Calculated properties

Ta3In (P4/mmm) by r2SCAN+rVV10 → D_calc 14.75 g/cc, decomposition energy (negative if stable) -1 meV atom⁻¹, E_coh per atom 6.93 eV per atom, Fermi-level density of states 0.48 per eV per atom
Ta5Ga2Si (I4/mcm) by r²SCAN → D_calc 13.70 g/cc, decomposition energy (negative if stable) 34 meV atom⁻¹, E_coh per atom 6.66 eV per atom, Fermi-level density of states 0.57 per eV per atom
Ti2NbB4 (Immm) by r²SCAN → D_calc 5.54 g/cc, decomposition energy (negative if stable) 36 meV atom⁻¹, E_coh per atom 6.74 eV per atom, Fermi-level density of states 0.29 per eV per atom
ZnSc2Se4 spinel by r²SCAN → D_calc 4.70 g/cc, decomposition energy (negative if stable) 14 meV atom⁻¹, E_coh per atom 4.44 eV per atom
SrGa2Si2O8 (Pnma) by r²SCAN → D_calc 3.76 g/cc, decomposition energy (negative if stable) 20 meV atom⁻¹, E_coh per atom 5.80 eV per atom
Na3Pd (Fm-3m) by r²SCAN → D_calc 3.19 g/cc, decomposition energy (negative if stable) 85 meV atom⁻¹, E_coh per atom 1.82 eV per atom, Fermi-level density of states 0.35 per eV per atom
Sr2LaAu6 (P6/mmm) by r²SCAN → D_calc 11.05 g/cc, decomposition energy (negative if stable) 14 meV atom⁻¹, E_coh per atom 3.93 eV per atom, Fermi-level density of states 0.47 per eV per atom
ZrNiAl (P-62m) by r²SCAN → D_calc 6.18 g/cc, decomposition energy (negative if stable) -60 meV atom⁻¹, E_coh per atom 5.32 eV per atom, Fermi-level density of states 0.35 per eV per atom
Cr3FeAs4 (Pm), no spin by r²SCAN → D_calc 7.72 g/cc, E_coh per atom 3.29 eV per atom, Fermi-level density of states 1.234 per eV per atom
TlPbBi (Cmc2_1) by r²SCAN → D_calc 10.41 g/cc, decomposition energy (negative if stable) -30 meV atom⁻¹, E_coh per atom 2.44 eV per atom, Fermi-level density of states 0.34 per eV per atom
Pd2B (Pnnm) by r²SCAN → D_calc 9.76 g/cc, decomposition energy (negative if stable) -32 meV atom⁻¹, E_coh per atom 5.07 eV per atom, Fermi-level density of states 0.26 per eV per atom [experiment: density = 9.93 g/cm³ (anti-CaCl2 type, calculated from lattice constants, X-ray)]
AlOF (Pnma) by r²SCAN → D_calc 3.41 g/cc, decomposition energy (negative if stable) 75 meV atom⁻¹, E_coh per atom 5.92 eV per atom
Hf2TiN3 (P-3m1) by r²SCAN → D_calc 11.30 g/cc, decomposition energy (negative if stable) 43 meV atom⁻¹, E_coh per atom 7.18 eV per atom, Fermi-level density of states 0.34 per eV per atom
Ta2B (I4/mcm) by r²SCAN → D_calc 15.20 g/cc, decomposition energy (negative if stable) 33 meV atom⁻¹, E_coh per atom 7.95 eV per atom, Fermi-level density of states 0.44 per eV per atom [experiment: density = 15.21 g/cm³ (tetragonal, theoretical density from lattice)]
Ni (Fm-3m), no spin by r²SCAN → D_calc 9.38 g/cc, E_coh per atom 4.53 eV per atom, Fermi-level density of states 3.422 per eV per atom [experiment: Ni (Fm-3m): density = 8906 kg/m³, or 8.906 g/cm³ (293 K), cohesive energy = 4.44 eV per atom (extrapolated to 0 K)]
La2AuZnGe2 (Pmm2) by r²SCAN → D_calc 7.99 g/cc, decomposition energy (negative if stable) 25 meV atom⁻¹, E_coh per atom 4.28 eV per atom, Fermi-level density of states 0.53 per eV per atom
CoZn3 (P6_3/mmc) by r²SCAN → D_calc 8.27 g/cc, decomposition energy (negative if stable) 58 meV atom⁻¹, E_coh per atom 2.29 eV per atom, Fermi-level density of states 0.40 per eV per atom
TiNb3C4 (Pm-3m) by r²SCAN → D_calc 7.07 g/cc, decomposition energy (negative if stable) 3 meV atom⁻¹, E_coh per atom 7.55 eV per atom, Fermi-level density of states 0.32 per eV per atom
LaSi (Cmcm) by r²SCAN → D_calc 5.37 g/cc, decomposition energy (negative if stable) -33 meV atom⁻¹, E_coh per atom 5.11 eV per atom, Fermi-level density of states 0.70 per eV per atom [experiment: LaSi (orthorhombic, Pnma): density = 5.386 g/cm³ (X-ray density)]
BeSiSb2 (I-42d) by r2SCAN+rVV10 → D_calc 4.79 g/cc, decomposition energy (negative if stable) 39 meV atom⁻¹, E_coh per atom 3.53 eV per atom
Hf2Sn (Pnma) by r²SCAN → D_calc 12.25 g/cc, decomposition energy (negative if stable) 28 meV atom⁻¹, E_coh per atom 5.69 eV per atom, Fermi-level density of states 0.65 per eV per atom
Ni4SnAs3 (Imm2) by r²SCAN → D_calc 8.16 g/cc, decomposition energy (negative if stable) 11 meV atom⁻¹, E_coh per atom 4.09 eV per atom, Fermi-level density of states 0.41 per eV per atom
Fe5Ni (P-3m1) by r²SCAN → D_calc 8.06 g/cc, decomposition energy (negative if stable) 9 meV atom⁻¹, E_coh per atom 4.71 eV per atom, Fermi-level density of states 0.41 per eV per atom
Y4HfN5 (C2/m) by r²SCAN → D_calc 7.23 g/cc, decomposition energy (negative if stable) 3 meV atom⁻¹, E_coh per atom 6.66 eV per atom, Fermi-level density of states 0.13 per eV per atom
anti-Ruddlesden–Popper Ca4As2O (I4/mmm) by r²SCAN → D_calc 3.42 g/cc, decomposition energy (negative if stable) -51 meV atom⁻¹, E_coh per atom 4.37 eV per atom
LaMg6Ge2 (C2/m) by r²SCAN → D_calc 3.52 g/cc, decomposition energy (negative if stable) 111 meV atom⁻¹, E_coh per atom 2.70 eV per atom, Fermi-level density of states 0.35 per eV per atom
WMo3Se8 (P-6m2) by r2SCAN+D4 → D_calc 7.25 g/cc, decomposition energy (negative if stable) 1 meV atom⁻¹
Zn2SnS4 (I-42m) by r²SCAN → D_calc 3.97 g/cc, decomposition energy (negative if stable) 42 meV atom⁻¹, E_coh per atom 3.30 eV per atom
LaMg6Ga2 (P4/mmm) by r²SCAN → D_calc 3.44 g/cc, decomposition energy (negative if stable) 4 meV atom⁻¹, E_coh per atom 2.49 eV per atom, Fermi-level density of states 0.35 per eV per atom
HgCd2 (I4/mmm) by r²SCAN → D_calc 10.32 g/cc, decomposition energy (negative if stable) -2 meV atom⁻¹, E_coh per atom 0.87 eV per atom, Fermi-level density of states 0.28 per eV per atom
CsAlO2 (Fd-3m) by r²SCAN → D_calc 4.75 g/cc, decomposition energy (negative if stable) -161 meV atom⁻¹, E_coh per atom 5.26 eV per atom
La2MgNi16 (R3m) by r²SCAN → D_calc 8.36 g/cc, decomposition energy (negative if stable) 30 meV atom⁻¹, E_coh per atom 4.57 eV per atom, Fermi-level density of states 1.03 per eV per atom